## LaCu₂Ga₂ (I4/mmm)
DFT (r2SCAN) results
worst-axis ρ0λ: 12.0 ×10⁻¹⁶ Ω m²